Computed values

## WMo3S6Se2 [Pm], +1% uniaxial strain along [010], other dimensions held
WC results
calculated smallest direct gap: 1.408 eV

## SnMg2GeO6 [Cm, no. 8], -1.5% biaxial strain parallel to (100)
LAK results
calculated smallest direct gap: 1.327 eV

## SnNaP [P6_3mc, no. 186], under biaxial strain of +3% in the (10-10) plane, other dimensions fixed
GW (G0W0 from PBE) results
calculated smallest direct gap: 1.199 eV

## GaLiSSe [I2_12_12_1, no. 24]
rSCAN results
calculated smallest direct gap: 2.838 eV